Simulation summary

DFT (PBEsol) gives W3TiC2Si2 (P3m1) a lattice constant a of 3.096 Å, a lattice constant c of 12.16 Å, a density of 11.17 g/cm³ and a mean distance to the nearest neighbour of 2.238 Å.